Computed values

r2SCAN run on NiAs-type MgTe (space group P63/mmc), (10-10) surface, 18.1 Å film finished: surface energy = 0.48 J/m²